Calculated properties

crystal  case  functional  remark  initial-state chemical shift of the O 1s binding energy from its mean in the defect-free film [eV]  initial-state contribution to the O 1s binding energy shift, referenced to the same atom with no defect present [eV]
glassy InGaZnO4  O atom (bonded to 2 In and 1 Ga; 3.77 Å from the defect) at an O vacancy holding one H (charge +1; as H on metal; the missing O was bonded to 1 In, 1 Ga and 1 Zn; nearest metals Ga at 2.0 Å, In at 2.3 Å, Zn at 2.5 Å, Ga at 2.8 Å and Ga at 3.2 Å)  DFT (r2SCAN)  not checked against measurements; a learned potential made the glass; without the cell's charged background, about 0.2 eV higher per unit of positive charge; with the core hole its sign may differ  -0.39  0.19